DFT results

bare Mo(110), surface Mo atom (bonded to 10 Mo, and to C of the adsorbate; level with the adsorbate-free surface's top heavy atom; one of 6 alike) beside reacted InMe3 (split into CH3In (on Mo) and 2 × CH3 (on Mo)), coverage 0.89 per nm²
functional: r²SCAN on r²SCAN+rVV10 geometries
remark: other products may be lower
Q_Bader of Mo (ground state): 0.11 e
net Bader charge of the core-ionized molybdenum atom, core-hole charge included: -0.32 e
full span of initial-state Mo 3d5/2 XPS shifts within the set of like atoms (highest − lowest): 0.08 eV

SnS-type GeS monolayer, at -4% biaxial strain, uniform polarization reversal at fixed lattice, at the transition state
functional: r²SCAN+rVV10
remark: not checked against measurements
min. Ge-S bond length (Ge CN 5): 2.34 Å
longest Ge-S distance for 5-coordinate Ge: 3.18 Å

Cl2 adsorbed on 4H-SiC(0001), with one OH on each top Si atom, coverage 1.02 per nm², intact
functional: ωB97M-V//r²SCAN+rVV10
remark: not checked against measurements; an idealized termination
binding energy to the surface (negative if bound): -0.23 eV

4-layer stack of InSe in AbbA CaaC AbbA BccB stacking, sites lettered from the bottom, anions in capitals
functional: DFT (LDA)
remark: not checked against measurements
computed band gap: 0.68 eV

loss of CF₃ from CF₃OCHF₂ to give CHF₂O in the gas phase, parent molecule: difluoromethyl trifluoromethyl ether
functional: B2GP-PLYP-D3(BJ)//ωB97X-D3(BJ)
remark: not checked against measurements
bond cleavage energy at 0 K: 4.35 eV

TiBr₂ (P-3m1, no. 164)
functional: rev-vdW-DF2
remark: has imaginary modes; open d shells are described poorly without a U
ω_max (no LO–TO splitting): 301 cm⁻¹
E_ZPE: 0.028 eV per atom
vibrational contribution to the molar entropy at 298 K, per mole of formula units: 111.1 J/(mol K)

single gas-phase pair of neutral Te and W atoms, lowest electronic state found, relative to the separate atoms
functional: scalar-relativistic LDA
remark: not checked against measurements; lacks spin-orbit coupling, which matters here
pair interaction energy at an interatomic distance of 1.1 Å: 189.8 eV
pair interaction energy at an interatomic distance of 1.2 Å: 123.4 eV
pair interaction energy at an interatomic distance of 1.3 Å: 80.92 eV
pair interaction energy at an interatomic distance of 1.4 Å: 53.46 eV
pair interaction energy at an interatomic distance of 1.5 Å: 34.20 eV
pair interaction energy at an interatomic distance of 1.6 Å: 20.40 eV

Y in place of Hf paired with a vacancy of O at the 180° domain wall on (100) in polar orthorhombic (Pca21) HfO2, with the tetragonal pattern kept and the polar layers in register, charge +1, defect at (0.5, 0, 0.5) and (0.25, -0.25, 0.25) of the non-polar parent's cell, 3-fold O site, one defect per 51 Å² of wall
functional: r²SCAN on r²SCAN+rVV10 geometries
remark: not checked against measurements; the wall slides freely from some places; the fixed cell favours places midway through a step; uncorrected for its images' field, which can attract the wall
defect–wall interaction energy, with attraction counted as positive: 0.484 eV